Computed values

Formula  Space group  System  Theory  Remark  Result
triclinic C₁₁H₇AuIN  P1̄, No. 2  -  r2SCAN+rVV10  -  Au quadrupolar coupling magnitude 831 MHz; highest ν_NQR(Au) 416 MHz
trigonal Fe1 H8 Mg2 Sr1  P3̄m1, No. 164  holes  HSE06+SOC  The holes are so heavy that they may hop rather than move in bands, which the calculation assumes  Seebeck coefficient at 300 K and a carrier concentration of 1e+18 cm⁻³ 831 uV/K; Seebeck coefficient at 300 K and a carrier concentration of 1e+19 cm⁻³ 632 uV/K; Seebeck coefficient at 300 K and a carrier concentration of 1e+20 cm⁻³ 434 uV/K; Seebeck coefficient at 300 K and a carrier concentration of 1e+21 cm⁻³ 237 uV/K
glassy LaAlO₃  -  Se on the Al site (Se_Al), ⟨E_f⟩ over sites, EF − E_VBM = 0 eV, elemental reservoirs: trigonal Se, cubic close-packed Al  r2SCAN  the same calculation in HSE06 failed its lab check; a learned potential made the glass  defect formation energy E_f in the +3 charge state 4.70 eV; defect formation energy E_f in the +2 charge state 5.27 eV; defect formation energy E_f in the +1 charge state 5.31 eV; defect formation energy E_f in the 0 charge state 7.71 eV
hexagonal Al1 C2 Mn4 Sn1  P6̄m2, No. 187  -  r2SCAN+SOC  -  MAE/V -0.13 MJ/m³; anisotropy energy E_ani -0.021 meV per magnetic atom
La2Ag3Au  Pmm2  -  r2SCAN  -  principal EFG component Vzz at the Au site 30.8 ×10²¹ V/m²; η of the EFG at Au 0.06; Au quadrupolar coupling magnitude 407 MHz; highest ν_NQR(Au) 204 MHz
Ag2MgGeO4  I-4  -  r2SCAN  -  rms vibrational amplitude of silver along a single axis at T = 0 K 0.055 Å; rms vibrational amplitude of magnesium along a single axis at T = 0 K 0.053 Å; rms vibrational amplitude of germanium along a single axis at T = 0 K 0.039 Å; rms vibrational amplitude of oxygen along a single axis at T = 0 K 0.061 Å
rhombohedral Hf2 Ir3 V1  R3̄m, No. 166  193Ir Mössbauer spectrum  r2SCAN  -  Ir quadrupole splitting -3.14 mm/s; principal EFG component Vzz at the Ir site -19.8 ×10²¹ V/m²; η of the EFG at Ir 0.42
KCrSnO4  Pm  -  r2SCAN+SOC  -  Cr orbital moment for magnetization along [104] -0.026 Bohr magnetons
orthorhombic ordered SrPtGa₀.₅Al₀.₅  Ibam, No. 72  -  r2SCAN  -  principal EFG component Vzz at the Pt site 6.26 ×10²¹ V/m²; η of the EFG at Pt 0.11
monoclinic MgSO₄·H₂O  C2/c, No. 15  at a temperature of 300 K  r2SCAN  -  lattice component of thermal conductivity (κl) 5.3 W/(m·K); monoisotopic lattice thermal conductivity 5.3 W/(m·K); lattice thermal conductivity at a crystallite size of 100 nm 4.3 W/(m·K); lattice heat diffusivity 2.3 mm²/s; specific-heat-weighted anharmonic phonon linewidth in percent of frequency 1.8
NiAl(110) on LaOCl(001) (matlockite structure)  -  -  r2SCAN+rVV10  -  interfacial separation 3.31 Å
CaTi3O7  Pnma  -  r2SCAN  -  αh 4.77; polaronic binding energy of a hole 386 meV